crystal  symmetry  functional  atomic volume [Å³/atom]
PtPd3Ge4  Pm, #6  DFT (PBE)  16.9